RuNiGeSi (Pm); r²SCAN+rVV10; formation energy -0.43 eV per atom
SnPbSSe (P3m1), 2 + 2 superlattice; DFT-PBEsol; density 6.758 g/cm^3; mean nearest-neighbour (NN) spacing 2.857 Å; a 4.073 Å; c-axis lattice parameter 14.95 Å; average nearest-neighbor distance around Pb (CN = 6) 3.040 Å; average nearest-neighbor distance around Sn (CN = 6) 2.981 Å
CoPt₂Cu₃ (P3m1); EAM (force field); GH 45.71 GPa; E_VRH 124.9 GPa; elastic tensor component C11 248.8 GPa; elastic tensor component C12 135.4 GPa; elastic tensor component C13 100.1 GPa; elastic tensor component C33 233.9 GPa
Y₂Te₂Se, sheet, two monolayers stacked with a 180° twist, tellurium above yttrium; r²SCAN+D3(BJ)-ATM; ionization potential (IP) 6.16 eV
Hf₂SO (P6̄m2); DFT-PBEsol; volume per atom 14.1 A^3/atom
GaSe, sheet, two monolayers stacked with a 180° twist, selenium above gallium; PBE+D3(BJ); ionization potential (IP) 5.46 eV
CdCl₂, sheet, bilayer, 180° twist, Cl above subsurface Cl; DFT (LDA); computed VBM–CBM gap 3.47 eV
FeRuCo₂Ni₂ (Pc), 2/2 SL; MACE-MPA-0 (machine-learned potential); GH 91.97 GPa; E_VRH 237.2 GPa